r2SCAN on r2SCAN+rVV10 geometries run on adsorbate-free Pd (111) facet, surface Pd atom (bonded to 9 Pd, and to N of the adsorbate; 0.2 Å above the adsorbate-free surface's top heavy atom) beside reacted NF3 (split into F2N (on Pd) and F (on Pd)), coverage 0.95 × 10¹⁴ cm⁻² (remark: other products may be lower) finished: Bader charge of Pd (ground state) = 0.21 e, Bader charge of Pd (with the core hole, counting its charge) = 0.32 e
DFT (r2SCAN) run on an extra Pd atom in amorphous Si3N4, charge +1, mean over cells' lowest sites (remark: a learned potential made the glass; the guest binds to a flaw of the glass in some cells) finished: Bader charge of Pd = 0.37 e, net spin moment = 1 μB
DFT (r2SCAN) run on single interstitial Pd atom in a-TaC, largest interstitial voids as initial sites, relaxed, arithmetic mean over sites (remark: a learned potential made the glass) finished: Bader charge of Pd (at the easiest hop's saddle) = -0.31 e, Bader volume of Pd (at the easiest hop's saddle) = 17.2 Å³, magnetic moment of Pd (at the easiest hop's saddle) = 0 μB, distance from Pd to its nearest atom (at the easiest hop's saddle) = 2.15 Å
DFT (r2SCAN) run on NbSi2 (niobium disilicide) (space group #180), Pd_Si finished: Bader charge of Pd = -0.81 e, magnetic moment of Pd = 0 μB, relaxation volume = 5.1 Å³, shortest Pd-Si distance = 2.53 Å, shortest Pd-Nb distance = 2.71 Å